crystal, space group, system, functional, remark, result
monoclinic BeCu2SiSe2S2, "Pm, monoclinic", 2 + 2 superlattice, GGA-PBEsol, -, energy of formation -0.46 eV/atom
trigonal ordered CdSe0.25Te0.75, "P3m1, trigonal", -, r²SCAN, -, lattice constant a 4.563 Å; lattice constant c 14.93 Å; density 5.623 g/cm³; mean distance to the nearest neighbour 2.769 Å; mean distance from Cd to its 4 nearest neighbours 2.797 Å
monoclinic Cd2Ti4SiC, "P2/m, monoclinic", 1 + 1 superlattice, r²SCAN, -, density of states within about 0.4 eV of the Fermi level 0.579 states/eV per atom
LaPd2SbAs, P4/nmm, -, HSE, -, energy of formation -1.14 eV/atom
tetragonal Co2ZnSi, "P4/mmm, tetragonal", -, PET-OMat-S (machine-learned potential), -, volume 11.2 Å³/atom
rhombohedral Y5B, "R-3m, rhombohedral", -, MACE-MPA-0 (machine-learned potential), -, bulk modulus 40 GPa
tetragonal YGe2, "I41/amd, tetragonal", -, r²SCAN, -, volume 21.6 Å³/atom
orthorhombic ordered CaGa2Sn0.5Ge0.5, "Cmmm, orthorhombic", -, r2SCAN+D3(BJ), -, density of states within about 0.4 eV of the Fermi level 0.403 states/eV per atom
SrCaMgH6, P-3m1, 2 + 2 superlattice, LMBJ, -, mean electron mass 0.63 m_e
tetragonal ordered Fe2CoSi0.5Ge0.5, "P-4m2, tetragonal", 1 + 1 superlattice, LAK, -, reflectance at 589 nm 58.61 %; refractive index at 589 nm 3.513; extinction coefficient at 589 nm 3.686; refractive index at 193 nm 2.042; extinction coefficient at 193 nm 1.657
orthorhombic NbPtGe, "Pnma, orthorhombic", -, r²SCAN, -, volume 16.0 Å³/atom
VFe2Pt2, C2/m, -, GGA-PBEsol, doubtful, energy of formation -0.28 eV/atom
tetragonal LaNiSiN, "P4/nmm, tetragonal", -, r²SCAN, -, lattice constant a 3.827 Å; lattice constant c 8.325 Å; density 6.527 g/cm³; mean distance to the nearest neighbour 2.078 Å; mean distance from Si to its nearest neighbour 1.771 Å
Pd3In, Pm-3m, -, r2SCAN+rVV10, -, density of states within about 0.4 eV of the Fermi level 0.727 states/eV per atom
Mg2Ga2S5, -, "free-standing 2D crystal, two layers, parallel, S over S", HISS, -, theoretical band gap 3.00 eV
monoclinic Nb2NiPtGe2, "P21/c, monoclinic", 2 + 2 superlattice, PET-OMat-S (machine-learned potential), -, volume 15.4 Å³/atom
tetragonal TaVPd, "P4mm, tetragonal", 1 + 1 superlattice, LDA, -, density of states within about 0.4 eV of the Fermi level 0.958 states/eV per atom
tetragonal BaPtSnGe2, "I4mm, tetragonal", -, rMGGAC, -, density of states within about 0.4 eV of the Fermi level 0.348 states/eV per atom
Mn2FeCo, Amm2, 1 + 1 superlattice, GGA-PBEsol, -, volume 10.1 Å³/atom
ferroelectric LiTaO3, R3c, -, GGA-PBEsol, doubtful, hole mass (harmonic mean over directions) 1.801 m_e
orthorhombic VW3, "Immm, orthorhombic", -, PBEsol+DMFT, -, largest lasting moment of a d shell in the paramagnet 0.085 μB; largest instantaneous moment of a d shell 1.784 μB; mass enhancement of the quasiparticles 1.072
trigonal LaScAg2Cd2P4, "P3m1, trigonal", 2 + 2 superlattice, PET-OMat-S (machine-learned potential), -, volume 21.1 Å³/atom
tetragonal MgNbFeCo, "P4/mmm, tetragonal", 2 + 2 superlattice, GGA-PBEsol, -, volume 13.2 Å³/atom
Pd2AlCu, P4/mmm, 1 + 1 superlattice, MS2, -, density of states within about 0.4 eV of the Fermi level 0.205 states/eV per atom
trigonal ZrNbC, "P-3m1, trigonal", 2 + 2 superlattice, PET-OMat-S (machine-learned potential), -, bulk modulus 165 GPa
triclinic ScGaNb2O8, "P-1, triclinic", 2 + 2 superlattice, LAK, doubtful, mean electron mass 1.95 m_e
cubic ordered Ni3Si0.5Ge0.5, "Fm-3m, cubic", 1 + 1 superlattice, MACE-MPA-0 (machine-learned potential), -, bulk modulus 198 GPa
monoclinic Ca6SeTeS4, "C2, monoclinic", -, PET-OMat-S (machine-learned potential), -, energy of formation -2.02 eV/atom
SmCoSi, P4/nmm, -, PBEsol+DMFT, -, largest lasting moment of a d shell in the paramagnet 0.194 μB; largest instantaneous moment of a d shell 1.392 μB; mass enhancement of the quasiparticles 1.209
tetragonal SrMg2CuIn, "I4mm, tetragonal", -, GGA-PBEsol, -, theoretical band gap 0.00 eV
Pb2Sn2TeSSe2, Cm, 1 + 1 superlattice, r2SCAN+rVV10, -, mean distance from S to its 3 nearest neighbours 2.764 Å; mean distance from Te to its 3 nearest neighbours 3.010 Å
WPtRhCo, Ama2, 1 + 1 superlattice, optPBE-vdW, doubtful: it includes the strain energy of another functional's geometry, energy of formation -0.18 eV/atom